Relaxed structures from a DFT study of atomic H adsorbed on Al-terminated RuAl(100) precovered with 2.5 Me-amd per nm²

They can include metastable forms and reference structures, such as a clean host or a free molecule. Learned potentials proposed many of the starting structures, and made any amorphous part.

A slab (Al72C16H37N8Ru54), relaxed in rev-vdW-DF2 with the first 72 atoms held:
187
Lattice="12.6974 0 0 0 12.6974 0 0 0 27.5" pbc="T T F"
Al 0 0 6
Al 4.233 0 6
Al 8.465 0 6
Al 2.116 2.116 6
Al 6.349 2.116 6
Al 10.581 2.116 6
Al 0 4.233 6
Al 4.233 4.233 6
Al 8.465 4.233 6
Al 2.116 6.349 6
Al 6.349 6.349 6
Al 10.581 6.349 6
Al 0 8.465 6
Al 4.233 8.465 6
Al 8.465 8.465 6
Al 2.116 10.581 6
Al 6.349 10.581 6
Al 10.581 10.581 6
Ru 2.116 0 7.496
Ru 6.349 0 7.496
Ru 10.581 0 7.496
Ru 0 2.116 7.496
Ru 4.233 2.116 7.496
Ru 8.465 2.116 7.496
Ru 2.116 4.233 7.496
Ru 6.349 4.233 7.496
Ru 10.581 4.233 7.496
Ru 0 6.349 7.496
Ru 4.233 6.349 7.496
Ru 8.465 6.349 7.496
Ru 2.116 8.465 7.496
Ru 6.349 8.465 7.496
Ru 10.581 8.465 7.496
Ru 0 10.581 7.496
Ru 4.233 10.581 7.496
Ru 8.465 10.581 7.496
Al 0 0 8.993
Al 4.233 0 8.993
Al 8.465 0 8.993
Al 2.116 2.116 8.993
Al 6.349 2.116 8.993
Al 10.581 2.116 8.993
Al 0 4.233 8.993
Al 4.233 4.233 8.993
Al 8.465 4.233 8.993
Al 2.116 6.349 8.993
Al 6.349 6.349 8.993
Al 10.581 6.349 8.993
Al 0 8.465 8.993
Al 4.233 8.465 8.993
Al 8.465 8.465 8.993
Al 2.116 10.581 8.993
Al 6.349 10.581 8.993
Al 10.581 10.581 8.993
Ru 2.116 0 10.489
Ru 6.349 0 10.489
Ru 10.581 0 10.489
Ru 0 2.116 10.489
Ru 4.233 2.116 10.489
Ru 8.465 2.116 10.489
Ru 2.116 4.233 10.489
Ru 6.349 4.233 10.489
Ru 10.581 4.233 10.489
Ru 0 6.349 10.489
Ru 4.233 6.349 10.489
Ru 8.465 6.349 10.489
Ru 2.116 8.465 10.489
Ru 6.349 8.465 10.489
Ru 10.581 8.465 10.489
Ru 0 10.581 10.489
Ru 4.233 10.581 10.489
Ru 8.465 10.581 10.489
Al 2.116 2.116 11.945
Al 4.24 0 11.961
Al 8.464 0.003 11.963
Al 6.365 2.107 11.981
Al 10.565 2.125 11.981
Al 4.23 4.244 11.958
Al 8.466 4.23 11.963
Al 12.69 4.232 11.961
Al 6.355 6.34 11.963
Al 10.589 6.347 11.965
Al 2.117 6.36 11.957
Al 0.008 8.454 11.989
Al 4.225 8.476 11.988
Al 8.465 8.465 11.963
Al 2.116 10.57 11.957
Al 6.341 10.582 11.965
Al 10.575 10.589 11.963
Al 0.002 12.685 11.959
Ru 2.148 0.004 13.505
Ru 10.587 0.03 13.531
Ru 4.244 2.109 13.498
Ru 12.686 2.123 13.498
Ru 2.084 4.229 13.505
Ru 6.343 4.202 13.531
Ru 10.602 4.248 13.522
Ru 12.683 6.327 13.523
Ru 4.239 6.38 13.532
Ru 8.503 6.388 13.515
Ru 6.366 8.478 13.501
Ru 10.565 8.452 13.502
Ru 8.428 10.542 13.515
Ru 12.691 10.549 13.532
Ru 4.247 10.603 13.523
Ru 6.328 12.682 13.522
Ru 8.465 2.116 13.58
Ru 2.116 8.465 13.573
Al 2.116 2.116 14.734
Al 4.209 4.234 14.738
Al 8.485 4.268 14.721
Al 2.1 6.34 14.732
Al 6.382 6.358 14.734
Al 2.133 10.59 14.732
Al 10.549 10.572 14.734
Al 0.024 12.696 14.738
Al 8.445 12.662 14.721
Al 4.269 0.031 14.935
Al 6.32 2.059 14.941
Al 10.61 2.174 14.941
Al 12.661 4.201 14.935
Al 10.621 6.373 14.93
Al 12.645 8.406 14.935
Al 4.285 8.524 14.935
Al 6.309 10.557 14.929
Al 8.465 8.465 15.037
H 8.465 8.464 16.688
N 4.375 0.303 16.887
N 6.027 1.972 16.895
N 10.903 2.26 16.895
N 12.557 3.927 16.887
N 10.746 6.617 16.874
N 12.36 8.32 16.886
N 4.576 8.606 16.885
N 6.187 10.311 16.873
H 9.236 1.024 17.11
H 7.69 3.212 17.11
H 9.64 4.866 17.105
H 0.922 5.709 17.098
H 2.901 7.388 17.131
H 1.341 9.533 17.128
H 3.319 11.214 17.098
H 7.288 12.065 17.107
C 5.093 1.239 17.524
C 11.837 2.992 17.524
C 11.408 7.597 17.503
C 5.532 9.326 17.5
C 10.117 1.325 17.699
C 6.811 2.909 17.699
C 0.709 4.805 17.69
C 9.828 5.8 17.66
C 3.807 7.662 17.694
C 0.438 9.257 17.695
C 7.106 11.127 17.658
C 3.529 12.119 17.69
H 8.857 6.308 17.818
H 8.08 10.622 17.808
H 10.671 0.4 17.948
H 6.254 3.833 17.948
H 4.354 6.722 17.902
H 12.591 10.196 17.913
H 1.68 4.341 17.951
H 2.557 12.579 17.953
H 9.745 1.777 18.634
H 7.184 2.458 18.634
H 0.216 5.142 18.616
H 10.248 5.51 18.638
H 0.776 8.815 18.648
H 6.69 11.41 18.641
H 4.025 11.782 18.616
H 3.476 8.098 18.652
C 11.059 7.907 18.943
C 5.892 9.006 18.935
C 4.827 1.501 18.992
C 12.104 2.728 18.992
H 9.993 7.727 19.122
H 6.959 9.187 19.106
H 11.982 1.662 19.222
H 4.947 2.567 19.223
H 5.687 7.956 19.169
H 11.268 8.956 19.183
H 3.811 1.206 19.272
H 0.424 3.02 19.272
H 5.528 0.945 19.638
H 11.405 3.284 19.639
H 11.634 7.283 19.648
H 5.322 9.625 19.651

A slab (Al72C16H37N8Ru54), relaxed in rev-vdW-DF2 with the first 72 atoms held:
187
Lattice="12.6974 0 0 0 12.6974 0 0 0 27.5" pbc="T T F"
Al 0 0 6
Al 4.233 0 6
Al 8.465 0 6
Al 2.116 2.116 6
Al 6.349 2.116 6
Al 10.581 2.116 6
Al 0 4.233 6
Al 4.233 4.233 6
Al 8.465 4.233 6
Al 2.116 6.349 6
Al 6.349 6.349 6
Al 10.581 6.349 6
Al 0 8.465 6
Al 4.233 8.465 6
Al 8.465 8.465 6
Al 2.116 10.581 6
Al 6.349 10.581 6
Al 10.581 10.581 6
Ru 2.116 0 7.496
Ru 6.349 0 7.496
Ru 10.581 0 7.496
Ru 0 2.116 7.496
Ru 4.233 2.116 7.496
Ru 8.465 2.116 7.496
Ru 2.116 4.233 7.496
Ru 6.349 4.233 7.496
Ru 10.581 4.233 7.496
Ru 0 6.349 7.496
Ru 4.233 6.349 7.496
Ru 8.465 6.349 7.496
Ru 2.116 8.465 7.496
Ru 6.349 8.465 7.496
Ru 10.581 8.465 7.496
Ru 0 10.581 7.496
Ru 4.233 10.581 7.496
Ru 8.465 10.581 7.496
Al 0 0 8.993
Al 4.233 0 8.993
Al 8.465 0 8.993
Al 2.116 2.116 8.993
Al 6.349 2.116 8.993
Al 10.581 2.116 8.993
Al 0 4.233 8.993
Al 4.233 4.233 8.993
Al 8.465 4.233 8.993
Al 2.116 6.349 8.993
Al 6.349 6.349 8.993
Al 10.581 6.349 8.993
Al 0 8.465 8.993
Al 4.233 8.465 8.993
Al 8.465 8.465 8.993
Al 2.116 10.581 8.993
Al 6.349 10.581 8.993
Al 10.581 10.581 8.993
Ru 2.116 0 10.489
Ru 6.349 0 10.489
Ru 10.581 0 10.489
Ru 0 2.116 10.489
Ru 4.233 2.116 10.489
Ru 8.465 2.116 10.489
Ru 2.116 4.233 10.489
Ru 6.349 4.233 10.489
Ru 10.581 4.233 10.489
Ru 0 6.349 10.489
Ru 4.233 6.349 10.489
Ru 8.465 6.349 10.489
Ru 2.116 8.465 10.489
Ru 6.349 8.465 10.489
Ru 10.581 8.465 10.489
Ru 0 10.581 10.489
Ru 4.233 10.581 10.489
Ru 8.465 10.581 10.489
Al 4.232 4.231 11.945
Al 10.576 10.58 11.947
Al -0.001 0.014 11.959
Al 2.118 2.104 11.961
Al 6.359 2.116 11.963
Al 10.58 2.127 11.957
Al 8.48 4.226 11.987
Al 12.685 4.242 11.981
Al 10.58 6.34 11.96
Al 2.107 6.351 11.963
Al 6.348 6.366 11.963
Al 8.467 8.449 11.982
Al 0.005 8.463 11.969
Al 4.24 8.476 11.963
Al 2.129 10.569 11.981
Al 6.334 10.591 11.984
Al 4.233 12.689 11.957
Al 8.455 12.69 11.97
Ru 6.367 0.024 13.525
Ru 0.006 2.147 13.54
Ru 4.265 2.12 13.507
Ru 8.447 2.095 13.535
Ru 2.104 4.24 13.501
Ru 6.362 4.226 13.492
Ru 4.199 6.345 13.498
Ru 8.459 6.342 13.534
Ru 0.019 6.369 13.526
Ru 2.1 8.444 13.538
Ru 10.587 8.469 13.501
Ru 0.012 10.574 13.49
Ru 8.445 10.556 13.505
Ru 2.111 12.667 13.54
Ru 10.548 12.695 13.497
Ru 10.583 4.232 13.563
Ru 6.391 8.502 13.551
Ru 4.227 10.583 13.559
Al 4.253 0.007 14.733
Al 2.143 2.117 14.742
Al 10.561 2.107 14.732
Al 4.235 4.235 14.732
Al 6.329 6.356 14.735
Al 10.592 6.365 14.724
Al 4.242 8.457 14.721
Al 10.572 10.575 14.724
Al 12.668 12.694 14.738
Al 6.39 2.15 14.939
Al 8.436 4.197 14.932
Al 0.027 4.294 14.94
Al 2.079 6.321 14.936
Al 0.012 8.497 14.926
Al 2.083 10.518 14.943
Al 6.37 10.642 14.939
Al 8.429 12.64 14.931
Al 8.502 8.458 15.04
H 8.563 8.442 16.692
N 6.503 2.43 16.887
N 8.146 4.109 16.886
N 0.31 4.388 16.896
N 1.968 6.052 16.888
N 0.108 8.779 16.876
N 1.776 10.434 16.894
N 6.631 10.746 16.888
N 8.329 12.365 16.879
H 5.45 0.643 17.117
H 9.406 1.437 17.119
H 11.329 3.169 17.116
H 9.823 5.332 17.108
H 11.76 6.989 17.106
H 3.037 7.83 17.099
H 4.962 9.515 17.118
H 3.461 11.641 17.134
C 7.211 3.382 17.516
C 1.247 5.118 17.525
C 0.817 9.721 17.512
C 7.613 11.417 17.506
C 9.204 0.514 17.687
C 5.655 1.557 17.697
C 12.214 3.462 17.702
C 8.92 5.066 17.68
C 2.822 6.926 17.691
C 11.92 7.923 17.669
C 5.878 9.772 17.675
C 2.562 11.363 17.705
H 10.926 8.375 17.842
H 6.449 8.837 17.829
H 10.181 0.041 17.908
H 8.378 6.011 17.867
H 2.02 12.301 17.933
H 4.68 2.017 17.95
H 0.062 2.531 17.951
H 3.792 6.46 17.95
H 8.737 0.821 18.638
H 6.147 1.235 18.631
H 11.847 3.919 18.637
H 9.258 4.644 18.641
H 2.332 7.263 18.619
H 12.365 7.637 18.637
H 5.56 10.173 18.653
H 2.905 10.914 18.652
C 7.933 11.074 18.945
C 6.923 3.67 18.976
C 1.516 4.852 18.992
C 0.507 10.019 18.965
H 7.859 9.989 19.093
H 5.899 3.386 19.241
H 1.377 3.79 19.227
H 7.045 4.739 19.189
H 12.164 9.771 19.203
H 0.661 11.082 19.185
H 8.949 11.381 19.215
H 2.541 5.128 19.264
H 7.607 3.12 19.645
H 0.832 5.424 19.642
H 7.234 11.557 19.649
H 1.154 9.445 19.65

A slab (Al72C16H37N8Ru54), relaxed in rev-vdW-DF2 with the first 72 atoms held:
187
Lattice="12.6974 0 0 0 12.6974 0 0 0 27.5" pbc="T T F"
Al 0 0 6
Al 4.233 0 6
Al 8.465 0 6
Al 2.116 2.116 6
Al 6.349 2.116 6
Al 10.581 2.116 6
Al 0 4.233 6
Al 4.233 4.233 6
Al 8.465 4.233 6
Al 2.116 6.349 6
Al 6.349 6.349 6
Al 10.581 6.349 6
Al 0 8.465 6
Al 4.233 8.465 6
Al 8.465 8.465 6
Al 2.116 10.581 6
Al 6.349 10.581 6
Al 10.581 10.581 6
Ru 2.116 0 7.496
Ru 6.349 0 7.496
Ru 10.581 0 7.496
Ru 0 2.116 7.496
Ru 4.233 2.116 7.496
Ru 8.465 2.116 7.496
Ru 2.116 4.233 7.496
Ru 6.349 4.233 7.496
Ru 10.581 4.233 7.496
Ru 0 6.349 7.496
Ru 4.233 6.349 7.496
Ru 8.465 6.349 7.496
Ru 2.116 8.465 7.496
Ru 6.349 8.465 7.496
Ru 10.581 8.465 7.496
Ru 0 10.581 7.496
Ru 4.233 10.581 7.496
Ru 8.465 10.581 7.496
Al 0 0 8.993
Al 4.233 0 8.993
Al 8.465 0 8.993
Al 2.116 2.116 8.993
Al 6.349 2.116 8.993
Al 10.581 2.116 8.993
Al 0 4.233 8.993
Al 4.233 4.233 8.993
Al 8.465 4.233 8.993
Al 2.116 6.349 8.993
Al 6.349 6.349 8.993
Al 10.581 6.349 8.993
Al 0 8.465 8.993
Al 4.233 8.465 8.993
Al 8.465 8.465 8.993
Al 2.116 10.581 8.993
Al 6.349 10.581 8.993
Al 10.581 10.581 8.993
Ru 2.116 0 10.489
Ru 6.349 0 10.489
Ru 10.581 0 10.489
Ru 0 2.116 10.489
Ru 4.233 2.116 10.489
Ru 8.465 2.116 10.489
Ru 2.116 4.233 10.489
Ru 6.349 4.233 10.489
Ru 10.581 4.233 10.489
Ru 0 6.349 10.489
Ru 4.233 6.349 10.489
Ru 8.465 6.349 10.489
Ru 2.116 8.465 10.489
Ru 6.349 8.465 10.489
Ru 10.581 8.465 10.489
Ru 0 10.581 10.489
Ru 4.233 10.581 10.489
Ru 8.465 10.581 10.489
Al 8.465 4.233 11.933
Al 2.116 10.581 11.939
Al 4.233 0.013 11.958
Al 12.687 0.005 11.962
Al 2.114 2.128 11.959
Al 6.345 2.105 11.956
Al 10.597 2.113 11.96
Al 0.015 4.221 11.983
Al 4.217 4.244 11.983
Al 2.119 6.337 11.959
Al 6.333 6.352 11.96
Al 10.585 6.36 11.956
Al -0.001 8.452 11.958
Al 4.243 8.46 11.962
Al 8.462 8.49 11.961
Al 6.376 10.57 11.99
Al 10.554 10.592 11.99
Al 8.468 12.672 11.961
Ru 10.601 0.026 13.541
Ru 4.238 2.147 13.536
Ru 8.497 2.141 13.47
Ru 12.679 2.097 13.536
Ru 6.336 4.242 13.501
Ru 10.594 4.223 13.501
Ru 8.432 6.324 13.47
Ru 12.692 6.318 13.536
Ru 4.251 6.368 13.536
Ru 6.329 8.439 13.541
Ru 2.147 8.469 13.502
Ru 10.585 8.489 13.546
Ru 4.234 10.572 13.487
Ru 12.696 10.59 13.487
Ru 2.085 12.693 13.502
Ru 6.345 12.673 13.546
Ru 2.116 4.232 13.573
Ru 8.465 10.581 13.691
Al 4.205 0 14.736
Al 8.487 0.094 14.722
Al 2.099 2.106 14.73
Al 6.377 2.122 14.737
Al 8.465 4.233 14.734
Al 10.553 6.343 14.737
Al 2.133 6.359 14.73
Al 8.443 8.371 14.722
Al 0.028 8.465 14.736
Al 2.116 10.581 14.735
Al 10.618 2.15 14.938
Al 12.669 4.175 14.941
Al 4.261 4.29 14.941
Al 6.312 6.316 14.938
Al 4.262 8.491 14.936
Al 6.253 10.524 14.935
Al 10.677 10.638 14.935
Al 12.668 12.672 14.936
H 8.465 10.581 15.358
N 10.717 2.431 16.895
N 12.375 4.094 16.9
N 4.555 4.37 16.9
N 6.213 6.034 16.895
N 4.367 8.765 16.895
N 6.015 10.438 16.896
N 10.914 10.725 16.896
N 12.563 12.397 16.895
H 9.657 0.652 17.127
H 0.927 1.481 17.111
H 2.877 3.153 17.122
H 1.357 5.31 17.122
H 3.305 6.984 17.111
H 7.272 7.814 17.126
H 9.276 9.445 17.108
H 7.653 11.719 17.108
C 11.429 3.376 17.527
C 5.501 5.089 17.527
C 5.079 9.707 17.527
C 11.85 11.456 17.528
C 0.721 0.572 17.698
C 9.856 1.57 17.703
C 3.77 3.435 17.703
C 0.464 5.029 17.703
C 7.073 6.896 17.703
C 3.511 7.894 17.698
C 10.143 9.777 17.698
C 6.786 11.386 17.698
H 1.695 0.108 17.945
H 8.878 2.034 17.936
H 4.316 2.498 17.93
H 12.617 5.965 17.931
H 8.051 6.432 17.937
H 2.536 8.358 17.944
H 10.716 8.867 17.959
H 6.213 12.296 17.959
H 0.236 0.898 18.634
H 10.332 1.258 18.649
H 3.417 3.878 18.649
H 0.817 4.585 18.649
H 6.596 7.208 18.648
H 3.995 7.568 18.634
H 9.753 10.227 18.627
H 7.177 10.936 18.627
C 11.135 3.668 18.985
C 5.795 4.796 18.985
C 4.803 9.984 18.991
C 12.126 11.179 18.992
H 10.101 3.41 19.239
H 5.652 3.731 19.203
H 11.281 4.733 19.204
H 6.827 5.059 19.241
H 12.007 10.111 19.213
H 4.924 11.052 19.213
H 3.783 9.695 19.265
H 0.447 11.471 19.267
H 5.496 9.433 19.65
H 11.43 11.728 19.649
H 11.798 3.101 19.66
H 5.129 5.361 19.66

A slab (Al72C16H37N8Ru54), relaxed in rev-vdW-DF2 with the first 72 atoms held:
187
Lattice="12.6974 0 0 0 12.6974 0 0 0 27.5" pbc="T T F"
Al 0 0 6
Al 4.233 0 6
Al 8.465 0 6
Al 2.116 2.116 6
Al 6.349 2.116 6
Al 10.581 2.116 6
Al 0 4.233 6
Al 4.233 4.233 6
Al 8.465 4.233 6
Al 2.116 6.349 6
Al 6.349 6.349 6
Al 10.581 6.349 6
Al 0 8.465 6
Al 4.233 8.465 6
Al 8.465 8.465 6
Al 2.116 10.581 6
Al 6.349 10.581 6
Al 10.581 10.581 6
Ru 2.116 0 7.496
Ru 6.349 0 7.496
Ru 10.581 0 7.496
Ru 0 2.116 7.496
Ru 4.233 2.116 7.496
Ru 8.465 2.116 7.496
Ru 2.116 4.233 7.496
Ru 6.349 4.233 7.496
Ru 10.581 4.233 7.496
Ru 0 6.349 7.496
Ru 4.233 6.349 7.496
Ru 8.465 6.349 7.496
Ru 2.116 8.465 7.496
Ru 6.349 8.465 7.496
Ru 10.581 8.465 7.496
Ru 0 10.581 7.496
Ru 4.233 10.581 7.496
Ru 8.465 10.581 7.496
Al 0 0 8.993
Al 4.233 0 8.993
Al 8.465 0 8.993
Al 2.116 2.116 8.993
Al 6.349 2.116 8.993
Al 10.581 2.116 8.993
Al 0 4.233 8.993
Al 4.233 4.233 8.993
Al 8.465 4.233 8.993
Al 2.116 6.349 8.993
Al 6.349 6.349 8.993
Al 10.581 6.349 8.993
Al 0 8.465 8.993
Al 4.233 8.465 8.993
Al 8.465 8.465 8.993
Al 2.116 10.581 8.993
Al 6.349 10.581 8.993
Al 10.581 10.581 8.993
Ru 2.116 0 10.489
Ru 6.349 0 10.489
Ru 10.581 0 10.489
Ru 0 2.116 10.489
Ru 4.233 2.116 10.489
Ru 8.465 2.116 10.489
Ru 2.116 4.233 10.489
Ru 6.349 4.233 10.489
Ru 10.581 4.233 10.489
Ru 0 6.349 10.489
Ru 4.233 6.349 10.489
Ru 8.465 6.349 10.489
Ru 2.116 8.465 10.489
Ru 6.349 8.465 10.489
Ru 10.581 8.465 10.489
Ru 0 10.581 10.489
Ru 4.233 10.581 10.489
Ru 8.465 10.581 10.489
Al 12.695 4.234 11.944
Al 6.337 10.58 11.948
Al 8.461 0.016 11.956
Al 2.124 2.115 11.96
Al 6.347 2.126 11.958
Al 10.581 2.106 11.958
Al 4.248 4.212 11.972
Al 8.45 4.245 11.983
Al 6.355 6.34 11.955
Al 2.109 6.363 11.954
Al 10.57 6.351 11.965
Al 4.235 8.469 11.961
Al 8.472 8.458 11.962
Al 12.696 8.475 11.957
Al 2.118 10.591 11.989
Al 10.604 10.57 11.972
Al 0.001 12.688 11.954
Al 4.224 12.686 11.97
Ru 2.124 0.03 13.53
Ru 6.319 0 13.513
Ru 0.029 2.122 13.499
Ru 4.212 2.103 13.529
Ru 8.469 2.148 13.537
Ru 2.127 4.227 13.495
Ru 10.566 4.242 13.5
Ru 4.226 6.293 13.504
Ru 12.664 6.347 13.502
Ru 8.482 6.37 13.536
Ru 10.562 8.446 13.536
Ru 2.118 8.492 13.546
Ru 6.38 8.468 13.523
Ru 8.503 10.572 13.475
Ru 10.573 12.669 13.535
Ru 6.348 4.234 13.574
Ru 4.226 10.588 13.595
Ru 12.691 10.582 13.562
Al 0.01 0.014 14.728
Al 8.441 0.001 14.737
Al 6.331 2.11 14.733
Al 10.606 2.118 14.737
Al 12.696 4.234 14.728
Al 2.091 6.346 14.736
Al 6.363 6.356 14.732
Al 4.25 8.378 14.731
Al 12.677 8.455 14.733
Al 6.437 10.589 14.723
Al 4.18 0.025 14.937
Al 2.143 2.158 14.933
Al 4.201 4.171 14.939
Al 8.493 4.292 14.942
Al 10.546 6.318 14.936
Al 8.504 8.496 14.939
Al 10.559 10.526 14.941
Al 2.092 10.655 14.94
H 4.321 10.514 15.243
N 2.231 2.451 16.889
N 3.899 4.104 16.896
N 8.789 4.375 16.9
N 10.447 6.038 16.891
N 8.616 8.774 16.895
N 10.256 10.454 16.899
N 2.398 10.761 16.899
N 4.057 12.428 16.892
H 1.146 0.687 17.119
H 5.127 1.509 17.102
H 7.112 3.158 17.126
H 5.588 5.306 17.123
H 7.565 6.986 17.115
H 11.517 7.814 17.113
H 0.713 9.552 17.119
H 11.904 11.713 17.119
C 2.942 3.398 17.52
C 9.736 5.094 17.525
C 9.32 9.723 17.527
C 3.327 11.5 17.529
C 4.902 0.61 17.699
C 1.35 1.606 17.692
C 8.005 3.441 17.705
C 4.687 5.037 17.698
C 11.312 6.901 17.695
C 7.766 7.898 17.7
C 1.593 9.849 17.711
C 11.019 11.41 17.699
H 0.375 2.084 17.909
H 8.55 2.506 17.935
H 4.149 5.98 17.916
H 12.287 6.433 17.932
H 6.788 8.356 17.947
H 10.45 12.334 17.924
H 5.868 0.143 17.972
H 2.133 8.92 17.974
H 4.402 0.954 18.621
H 1.811 1.296 18.646
H 10.835 7.222 18.637
H 8.253 7.578 18.637
H 1.22 10.318 18.637
H 11.382 10.979 18.648
H 7.652 3.887 18.651
H 5.028 4.597 18.651
C 2.632 3.708 18.971
C 10.032 4.802 18.983
C 9.031 10.007 18.988
C 3.576 11.254 19.004
H 1.595 3.456 19.217
H 9.899 3.735 19.198
H 2.78 4.775 19.179
H 11.062 5.074 19.24
H 9.137 11.078 19.201
H 8.012 9.708 19.257
H 3.432 10.195 19.251
H 4.597 11.531 19.286
H 2.884 11.835 19.637
H 3.286 3.146 19.66
H 9.36 5.359 19.658
H 9.726 9.47 19.655

A slab (Al72C16H36N8Ru54), relaxed in rev-vdW-DF2 with the first 72 atoms held:
186
Lattice="12.6974 0 0 0 12.6974 0 0 0 27.5" pbc="T T F"
Al 0 0 6
Al 4.233 0 6
Al 8.465 0 6
Al 2.116 2.116 6
Al 6.349 2.116 6
Al 10.581 2.116 6
Al 0 4.233 6
Al 4.233 4.233 6
Al 8.465 4.233 6
Al 2.116 6.349 6
Al 6.349 6.349 6
Al 10.581 6.349 6
Al 0 8.465 6
Al 4.233 8.465 6
Al 8.465 8.465 6
Al 2.116 10.581 6
Al 6.349 10.581 6
Al 10.581 10.581 6
Ru 2.116 0 7.496
Ru 6.349 0 7.496
Ru 10.581 0 7.496
Ru 0 2.116 7.496
Ru 4.233 2.116 7.496
Ru 8.465 2.116 7.496
Ru 2.116 4.233 7.496
Ru 6.349 4.233 7.496
Ru 10.581 4.233 7.496
Ru 0 6.349 7.496
Ru 4.233 6.349 7.496
Ru 8.465 6.349 7.496
Ru 2.116 8.465 7.496
Ru 6.349 8.465 7.496
Ru 10.581 8.465 7.496
Ru 0 10.581 7.496
Ru 4.233 10.581 7.496
Ru 8.465 10.581 7.496
Al 0 0 8.993
Al 4.233 0 8.993
Al 8.465 0 8.993
Al 2.116 2.116 8.993
Al 6.349 2.116 8.993
Al 10.581 2.116 8.993
Al 0 4.233 8.993
Al 4.233 4.233 8.993
Al 8.465 4.233 8.993
Al 2.116 6.349 8.993
Al 6.349 6.349 8.993
Al 10.581 6.349 8.993
Al 0 8.465 8.993
Al 4.233 8.465 8.993
Al 8.465 8.465 8.993
Al 2.116 10.581 8.993
Al 6.349 10.581 8.993
Al 10.581 10.581 8.993
Ru 2.116 0 10.489
Ru 6.349 0 10.489
Ru 10.581 0 10.489
Ru 0 2.116 10.489
Ru 4.233 2.116 10.489
Ru 8.465 2.116 10.489
Ru 2.116 4.233 10.489
Ru 6.349 4.233 10.489
Ru 10.581 4.233 10.489
Ru 0 6.349 10.489
Ru 4.233 6.349 10.489
Ru 8.465 6.349 10.489
Ru 2.116 8.465 10.489
Ru 6.349 8.465 10.489
Ru 10.581 8.465 10.489
Ru 0 10.581 10.489
Ru 4.233 10.581 10.489
Ru 8.465 10.581 10.489
Al 4.233 4.232 11.945
Al 10.581 10.581 11.945
Al 8.455 0.002 11.964
Al 12.696 0.012 11.96
Al 2.118 2.104 11.96
Al 6.359 2.114 11.964
Al 10.579 2.127 11.959
Al 8.48 4.221 11.983
Al 12.682 4.244 11.983
Al 10.583 6.338 11.959
Al 2.106 6.351 11.964
Al 6.347 6.36 11.96
Al 0.01 8.462 11.964
Al 4.23 8.476 11.959
Al 8.466 8.453 11.96
Al 2.131 10.569 11.983
Al 6.333 10.593 11.983
Al 4.235 12.686 11.959
Ru 6.367 0.02 13.536
Ru 0.005 2.147 13.538
Ru 4.265 2.119 13.503
Ru 8.446 2.096 13.536
Ru 2.103 4.241 13.499
Ru 6.362 4.224 13.5
Ru 4.2 6.346 13.503
Ru 8.459 6.318 13.539
Ru 0.018 6.369 13.536
Ru 2.098 8.445 13.536
Ru 6.354 8.496 13.539
Ru 10.613 8.468 13.503
Ru 0.013 10.573 13.499
Ru 8.452 10.589 13.5
Ru 2.111 12.666 13.538
Ru 10.548 12.694 13.504
Ru 10.581 4.232 13.573
Ru 4.232 10.581 13.573
Al 4.25 0.01 14.732
Al 12.671 -0.001 14.738
Al 2.143 2.117 14.738
Al 10.564 2.106 14.732
Al 4.232 4.232 14.73
Al 6.322 6.348 14.739
Al 10.599 6.359 14.732
Al 4.215 8.454 14.732
Al 8.491 8.466 14.739
Al 10.581 10.581 14.731
Al 6.384 2.148 14.937
Al 8.436 4.174 14.942
Al 0.03 4.291 14.942
Al 2.081 6.318 14.937
Al 0.035 8.496 14.937
Al 2.086 10.523 14.943
Al 6.378 10.64 14.942
Al 8.43 12.665 14.938
N 6.487 2.424 16.893
N 8.145 4.087 16.901
N 0.327 4.373 16.901
N 1.98 6.042 16.892
N 0.138 8.769 16.892
N 1.788 10.44 16.901
N 6.666 10.727 16.901
N 8.326 12.389 16.893
H 5.415 0.649 17.113
H 9.401 1.464 17.113
H 11.353 3.146 17.126
H 9.823 5.304 17.123
H 11.775 6.987 17.11
H 3.042 7.822 17.113
H 4.984 9.515 17.121
H 3.453 11.676 17.125
C 7.202 3.365 17.527
C 1.27 5.097 17.526
C 0.847 9.714 17.527
C 7.609 11.45 17.528
C 9.189 0.554 17.697
C 5.624 1.56 17.696
C 12.244 3.435 17.706
C 8.933 5.018 17.706
C 2.84 6.908 17.695
C 11.977 7.899 17.695
C 5.873 9.8 17.705
C 2.564 11.382 17.706
H 10.161 0.083 17.943
H 4.65 2.03 17.938
H 0.098 2.502 17.934
H 8.388 5.953 17.942
H 3.817 6.444 17.933
H 11.001 8.362 17.937
H 6.415 8.864 17.944
H 2.008 12.311 17.936
H 8.709 0.881 18.635
H 6.103 1.236 18.636
H 9.291 4.569 18.648
H 2.362 7.227 18.637
H 12.459 7.577 18.634
H 5.515 10.251 18.646
H 11.89 3.877 18.652
H 2.922 10.94 18.651
C 6.914 3.648 18.988
C 1.565 4.809 18.985
C 0.555 9.999 18.987
C 7.893 11.168 18.99
H 5.884 3.382 19.248
H 1.433 3.742 19.203
H 7.056 4.713 19.212
H 2.594 5.082 19.243
H 12.228 9.715 19.25
H 7.747 10.105 19.215
H 0.677 11.067 19.205
H 8.923 11.432 19.252
H 7.585 3.081 19.656
H 0.891 5.366 19.657
H 1.238 9.448 19.656
H 7.221 11.739 19.655
